[r2SCAN ΔSCF on r2SCAN+rVV10 geometries] α-cristobalite SiO2(101) with 2.4 OSiMe3 and 2.4 OH per nm², N atom (in NH; bonded to H, and to C and Si of the surface; accepting an H bond from O, donating an H bond to O) of reacted NH (turned into CH4N (with CH3 from the slab, on Si)), coverage 0.61 per nm² (remark: its lab check passed, but had no case like this; one of several forms of this termination; other products may be lower): core-level N 1s binding energy (from the vacuum level of the adsorbate-free surface, calibrated to one measured line) = 403.52 eV
[r2SCAN ΔSCF on r2SCAN+rVV10 geometries] bare β-Si3N4 (10-10) surface, N atom (bonded to H and 2 C, and to Si of the surface) of intact adsorbed HNMe2, adsorbed at an areal density of 0.76/nm² (remark: its lab check passed, but had no case like this; a bond of the surface opens): core-level N 1s binding energy (from the vacuum level of the adsorbate-free surface, calibrated to one measured line) = 408.04 eV, core-level N 1s binding-energy shift (relative to the substrate's own line) = 4.53 eV, initial-state part of the N 1s shift (relative to the substrate's own line) = 3.58 eV, final-state (screening) part of the N 1s shift (relative to the substrate's own line) = 0.95 eV
[HSE06 ΔSCF on r2SCAN+rVV10 geometries] hydroxyl-terminated alpha-Al2O3(0001) with 5.1 terminal and 5.1 bridging OH groups per square nanometer, N atom (in C6H8N, which has no bond to the surface; bonded to 3 H and C; donating 3 H bonds to O) of reacted aniline (turned into C6H8N (with H from the slab, with no bond to the surface)), adsorbed at an areal density of 0.73/nm² (remark: other products may be lower): core-level N 1s binding energy (from the vacuum level of the adsorbate-free surface, calibrated to one measured line) = 406.99 eV
[r2SCAN ΔSCF on r2SCAN+rVV10 geometries] AlN(10-10) surface with every topmost Al capped by one NH2 and every topmost N by one H, surface N atom (bonded to Al, and to Ta of the adsorbate; accepting 2 H bonds from N; level with the adsorbate-free surface's top heavy atom) beside the adsorbed product of the step N-H* + N-Ta(NH2)4* → (N)2Ta(NH2)3* + NH3 (earlier: TaCl5 binds at N-H and loses Cl as HCl, then NH3 replaces the grafted group's Cl with NH2, releasing HCl (four times)), adsorbed at an areal density of 1.08/nm² (remark: its lab check passed, but had no case like this; one NH2 had gained or lost an atom beforehand, which the equation doesn't show; the product may have lower forms): core-level N 1s binding energy (from the vacuum level of the adsorbate-free surface, calibrated to one measured line) = 399.91 eV, core-level N 1s binding-energy shift (relative to the substrate's own line) = -0.96 eV, initial-state part of the N 1s shift (relative to the substrate's own line) = -0.76 eV, final-state (screening) part of the N 1s shift (relative to the substrate's own line) = -0.20 eV
[r2SCAN ΔSCF on r2SCAN+rVV10 geometries] clean W(110) surface, N atom (bonded to 2 C and Si, and to W of the surface; one of 3 alike) of intact adsorbed SiH(NMe2)3, adsorbed at an areal density of 0.88/nm² (remark: its lab check passed, but had no case like this; at best metastable, as a reacted form is lower): core-level N 1s binding energy (from the Fermi level, calibrated to one measured line) = 399.27 eV
[HSE06 ΔSCF on r2SCAN+rVV10 geometries] aminated monoclinic HfO2(001) slab with 3.8 NH2 and 3.8 OH per nm², both in bridge sites, surface N atom (bonded to 2 H and Hf, and to O of the adsorbate; donating an H bond to O; 0.8 Å above the adsorbate-free surface's top heavy atom) beside intact adsorbed O3, adsorbed at an areal density of 0.95/nm² (remark: its lab check passed, but had no case like this; the surface is metastable, as it has a lower form; at best metastable, as a reacted form is lower; a bond of the surface opens): core-level N 1s binding energy (from the vacuum level of the adsorbate-free surface, calibrated to one measured line) = 405.56 eV
[r2SCAN ΔSCF on r2SCAN+rVV10 geometries] Ge(100)-(2×1), with one OH and one H on each dimer, and every OH on the same side of the row, N atom (in C8H24N4Ta; bonded to 2 C and Ta; one of 4 alike) of the adsorbed product of the step O-H* + Ta(NMe2)5 → O-Ta(NMe2)4* + HNMe2, coverage 0.78 per nm² (remark: its lab check passed, but had no case like this; the product may have lower forms): core-level N 1s binding energy (from the vacuum level of the adsorbate-free surface, calibrated to one measured line) = 402.50 eV
[RPBE ΔSCF on r2SCAN+rVV10 geometries] pristine TiN(100), surface N atom (bonded to 5 Ti, and to Zn of the adsorbate; level with the adsorbate-free surface's top heavy atom) beside intact adsorbed ZnMe2, adsorbed at an areal density of 0.86/nm² (remark: its lab check passed, but had no case like this): core-level N 1s binding energy (from the Fermi level, calibrated to one measured line) = 397.09 eV, core-level N 1s binding-energy shift (relative to the substrate's own line) = -0.13 eV
[r2SCAN ΔSCF] m-phase HfO2(010) film between TiN(001) contacts with 7.5 added oxygen atoms per square nanometer, added N atom (bonded to 1 N at 1.40 Å and 3 Ti at 2.04 to 2.16 Å; in the electrode's outer plane) at interstitial N (in the electrode's outer plane) in a stack (remark: atoms' shifts narrowly missed their lab check; one small model of the interface; includes a wider rearrangement of the stack): core-level N 1s binding energy (from the Fermi level, calibrated to one measured line) = 397.41 eV, core-level N 1s binding-energy shift (relative to the mean line inside the electrode without the defect) = 0.35 eV
[PBEsol ΔSCF on r2SCAN+rVV10 geometries] pristine GaN(10-10), surface N atom (bonded to 3 Ga, and to C of the adsorbate; level with the adsorbate-free surface's top heavy atom) beside intact adsorbed C2H4, adsorbed at an areal density of 1.01/nm² (remark: its lab check passed, but had no case like this): core-level N 1s binding energy (from the vacuum level of the adsorbate-free surface, calibrated to one measured line) = 402.29 eV, core-level N 1s binding-energy shift (relative to the substrate's own line) = 0.21 eV